First-principles data

1. the gas-phase reaction Ru(EtCp)(dmpd) + Si(NH2)4 → Ru(dmpd)(NH2) + Si(NH2)3(cyclo[C(CH2CH3)CHCHCHCH]), second reactant: a molecular model of an amino group; surface modeled: silicon nitride; dmpd: 2,4-dimethylpentadienyl: ωB97X-D3(BJ) Ru-C distance (reacting bond in the first reactant) 2.18 Å, Ru-C Mayer bond order (reacting bond in the first reactant) 2.23, Hirshfeld charge on the Ru in the first reactant 0.34 e, Si-N distance (reacting bond in the second reactant) 1.72 Å, Si-N Mayer bond order (reacting bond in the second reactant) 1.18, Hirshfeld charge on the Si in the second reactant 0.46 e
2. the gas-phase protolysis Ru(EtCp)(dmpd) + HI → Ru(dmpd)I + EtCpH, EtCpH: 1-ethylcyclopentadiene, dmpd: 2,4-dimethylpentadienyl: ωB97X-D3(BJ) Ru-C distance (reacting bond in the first reactant) 2.18 Å, Ru-C Mayer bond order (reacting bond in the first reactant) 2.23, Hirshfeld charge on the Ru in the first reactant 0.34 e, H-I distance (reacting bond in the second reactant) 1.61 Å, H-I Mayer bond order (reacting bond in the second reactant) 0.99